DFT results

With r²SCAN+rVV10//rev-vdW-DF2, we obtain for acetylacetone dissociation (Hacac* → acac* + H*) on Ru(10-15) (Hacac: acetylacetone (enol), acac: acetylacetonate) (remark: the same calculation in rev-vdW-DF2 missed its lab check) an activation barrier from the adsorbed reactant of 0.71 eV and an energy of the transition state relative to the gas-phase reactant of -2.16 eV.